Computed values

monoclinic BaSF6 (C2, No. 5) | HSE12s | onset of strong absorption (10 per μm) 6.353 eV | reflectance at 589 nm 5.138 % | refractive index at 589 nm 1.586 | extinction coefficient at 589 nm 0.000 | refractive index at 193 nm 2.416 | extinction coefficient at 193 nm 0.318
cubic zinc(II) oxide (ZnO) (F-43m, No. 216), +2.25% shear deformation between [110] and [001] | DD-RSH-CAM (remark: doubtful: differences from other cells or methods may come from unequal k-meshes, smearings or other settings) | onset of strong absorption (10 per μm) 3.301 eV | reflectance at 589 nm 11.89 % | refractive index at 589 nm 2.053 [lab value: unstrained ZnO (P63mc): refractive index = 2 (visible)]